First-principles data

Compound  Space group  Functional  Calculated smallest direct gap [eV]
Au₂GeSiS₄  Fmm2  r2SCAN  1.234